Calculated properties

PET-OMat-S (machine-learned potential) run on VCu2 (space group I4/mmm) (remark: without LO-TO splitting) finished: highest optical phonon frequency at Γ = 256 cm⁻¹
r²SCAN run on Fe6Ni5Pd (space group #65) (remark: without LO-TO splitting) finished: highest optical phonon frequency at Γ = 295 cm⁻¹